First-principles data

Formula, Space group, Theory, Result
MgHg2Se3, "P-3m1, trigonal", DFT-PBEsol, DOS within ~0.2 eV of E_F 0.436 states/eV per atom
Lu4Sn3PbO14, R-3m, DFT-HSE06, D_calc 8.835 g/cm³; ⟨d_NN⟩ 2.102 Å; length of lattice vector a 7.348 Å; unit-cell parameter c 17.93 Å; average distance from the Pb site to its 6 nearest neighbors 2.131 Å